Calculated properties

MACE-MPA-0 (machine-learned potential) predicts that triclinic SnAg$_{2}$BaTeS$_{2}$Se [P1] (remark: doubtful: the cell and its end members may not have kept one structure) has an enthalpy of mixing ΔH$_{mix}$ from the P1 end members BaAg$_{2}$SnS$_{3}$Se and BaAg$_{2}$SnTe$_{3}$Se of 9.030 meV/atom.